| Crystal | Symmetry | Theory | Calculated band-gap energy [eV] | experiment |
|---|---|---|---|---|
| Th2S3-type Ti2O3 | Pnma | DFT (r2SCAN) | 0.27 | Ti2O3 (R-3c): band gap = 0.1 eV |
| Li2NbH7 | P1 | DFT (r2SCAN) | 3.83 | - |